Simulation summary

Formula, Symmetry, Functional, Calculated density [g cm⁻³], Energy above the convex hull of competing phases [meV per atom], Energy of cohesion [eV per atom]
CaAs2Se4, No. 92, r2SCAN, 4.10, 86, 3.24